Within r2SCAN+rVV10, Sr8PdGa2 [C2/m, monoclinic] is found to have a palladium 4d occupation number per atom of 9.8, a band center ε_4d − E_F of occupied Pd states of -3.07 eV, a gallium 4s occupation number per atom of 1.7, a band center ε_4s − E_F of occupied Ga states of -5.72 eV, a gallium 4p occupation number per atom of 3.3 and a band center ε_4p − E_F of occupied Ga states of -0.97 eV.
CaGa2Bi [P4/mmm, tetragonal] was studied in r2SCAN, where its gallium 4s occupation number per atom equals 1.6, its band center ε_4s − E_F of occupied Ga states equals -5.38 eV, its gallium 4p occupation number per atom equals 2.0, its band center ε_4p − E_F of occupied Ga states equals -2.92 eV, its bismuth 6s occupation number per atom equals 1.7 and its band center ε_6s − E_F of occupied Bi states equals -10.95 eV.
Within r2SCAN+U, MgNiW2O8 [P1, triclinic] is found to have a nickel 3d occupation number per atom of 8.2, an occupied Ni 3d band centre relative to the VBM of -2.28 eV, a tungsten 5d occupation number per atom of 3.0, an occupied W 5d band centre relative to the VBM of -4.18 eV, an oxygen 2p occupation number per atom of 4.9 and an occupied O 2p band centre relative to the VBM of -2.62 eV.
Within r2SCAN, Y2PtGeSi [C2/m, monoclinic] is found to have a germanium 4p occupation number per atom of 3.1, a band center ε_4p − E_F of occupied Ge states of -2.83 eV, a silicon 3p occupation number per atom of 3.0 and a band center ε_3p − E_F of occupied Si states of -3.54 eV.
Within r2SCAN+rVV10, C16H20MnN10O4S2 [P-1] is found to have a manganese 3d occupation number per atom of 5.2, an occupied Mn 3d band centre relative to the VBM of -1.76 eV, a carbon 2p occupation number per atom of 2.4, an occupied C 2p band centre relative to the VBM of -6.02 eV, an oxygen 2p occupation number per atom of 4.9 and an occupied O 2p band centre relative to the VBM of -5.21 eV.
NaTl2GaI4 [P2/m, monoclinic] was studied in r2SCAN+rVV10, where its thallium 6s occupation number per atom equals 2.0, its occupied Tl 6s band centre relative to the VBM equals -4.77 eV, its thallium 6p occupation number per atom equals 1.0, its gallium 4s occupation number per atom equals 2.0, its occupied Ga 4s band centre relative to the VBM equals -3.72 eV and its gallium 4p occupation number per atom equals 1.1.
Mg8Ag2Sn [C2/m, monoclinic] was studied in r2SCAN, where its silver 4d occupation number per atom equals 9.9, its band center ε_4d − E_F of occupied Ag states equals -5.61 eV, its tin 5s occupation number per atom equals 1.8, its band center ε_5s − E_F of occupied Sn states equals -7.55 eV, its tin 5p occupation number per atom equals 4.2 and its band center ε_5p − E_F of occupied Sn states equals -2.73 eV.
Mg5AgAu2In2 [P4/mbm] was studied in r2SCAN, where its indium 5p occupation number per atom equals 2.8 and its band center ε_5p − E_F of occupied In states equals -2.82 eV.
Within r2SCAN+U+rVV10, Rb3MnIn3Br8 [R-3m] is found to have an indium 5p occupation number per atom of 0.8, a bromine 4p occupation number per atom of 5.6 and an occupied Br 4p band centre relative to the VBM of -2.18 eV.
Within r2SCAN+rVV10, C20H26N4O6S2 [P-1, triclinic] is found to have a nitrogen 2p occupation number per atom of 3.3, an occupied N 2p band centre relative to the VBM of -5.31 eV, a sulfur 3p occupation number per atom of 2.7 and an occupied S 3p band centre relative to the VBM of -4.56 eV.
La3IrTe2 [Fddd] was studied in r2SCAN+rVV10, where its lanthanum 5d occupation number per atom equals 2.1, its band center ε_5d − E_F of occupied La states equals -2.76 eV, its lanthanum 4f occupation number per atom equals 0.2, its band center ε_4f − E_F of occupied La states equals -2.39 eV, its iridium 5d occupation number per atom equals 8.0 and its band center ε_5d − E_F of occupied Ir states equals -2.69 eV.
AgHfVO5 [C2/c, monoclinic] was studied in r2SCAN, where its silver 4d occupation number per atom equals 9.9, its occupied Ag 4d band centre relative to the VBM equals -1.37 eV, its hafnium 5d occupation number per atom equals 1.7, its occupied Hf 5d band centre relative to the VBM equals -3.96 eV, its vanadium 3d occupation number per atom equals 2.9 and its occupied V 3d band centre relative to the VBM equals -4.45 eV.
NiPdCuGa [I-4m2, tetragonal] was studied in r2SCAN, where its gallium 4s occupation number per atom equals 1.2, its band center ε_4s − E_F of occupied Ga states equals -7.34 eV, its gallium 4p occupation number per atom equals 2.5 and its band center ε_4p − E_F of occupied Ga states equals -4.07 eV.
Within r2SCAN, Y2Cu2Sb [P4/mbm, tetragonal] is found to have an antimony 5p occupation number per atom of 3.9 and a band center ε_5p − E_F of occupied Sb states of -3.29 eV.
YNiRu2Ga4 [R-3m, rhombohedral] was studied in r2SCAN, where its gallium 4s occupation number per atom equals 1.0, its band center ε_4s − E_F of occupied Ga states equals -7.17 eV, its gallium 4p occupation number per atom equals 2.1 and its band center ε_4p − E_F of occupied Ga states equals -3.67 eV.
TlMnNpSe3 [P21/m, monoclinic] was studied in r2SCAN+rVV10, where its thallium 6s occupation number per atom equals 1.9, its occupied Tl 6s band centre relative to the VBM equals -5.14 eV, its thallium 6p occupation number per atom equals 0.9, its manganese 3d occupation number per atom equals 5.4, its occupied Mn 3d band centre relative to the VBM equals -3.55 eV and its neptunium 6d occupation number per atom equals 2.0.